Simulation summary

| Formula | Space group | System | Theory | Result |
|---|---|---|---|---|
| Ta3SbO10 | Pm | N substituting for O (site 1 of 10), 10% N | PBE | net spin magnetisation per cell 1 μB |
| Al₃InP₂Sb₂ | Fmm2, #42 | - | PET-MAD-S 1.6 (machine-learned potential) | mean atomic volume 25.9 Å³/atom |